Simulation summary

[optB88-vdW//r2SCAN+rVV10] bare TiN(100), reaction Mo(CO)6 → Mo(CO)5* + CO* at a full inhibitor layer of butyltrihydroxysilane (bound by Si(nBu)(OH)3 → SiC4H11O3* + ½ H2; 5.6 per nm²), 1.78 nm² cell (remark: not checked against measurements; a structure isn't fully relaxed; a surface atom is drawn up, over an unknown barrier; from a constrained structure, not a true saddle; its electronic state is in doubt): apparent barrier (transition state vs. separated reactants) = 9.48 eV, activation barrier from the adsorbed state = 9.91 eV, change in transition-state energy on inhibition, inhibited minus uninhibited, most favourable site on each surface = 10.29 eV
[transition-state theory on optB88-vdW//r2SCAN+rVV10] clean Cu(110) surface, reaction [C4H9S]* + HfCl4 → Cl* + [C4H9S]HfCl3 at a full inhibitor layer of butanethiol (bound by BuSH → C4H9S* + ½ H2; 5.6 per nm²), less one molecule per cell,, supercell area 1.08 nm², p_gas = 10 Pa (remark: not checked against measurements; from a constrained structure, not a true saddle; the products lie above the transition state; the top may be a constrained point on the way into the layer; with estimated vibrations): activation energy for reaction out of the adsorbed state from the Arrhenius equation at 250 °C = 0.70 eV, log10 of the rate constant from the adsorbed state in s⁻¹ at 250 °C = 5.9, log10 of the reaction probability per impingement at T = 250 °C = -7.4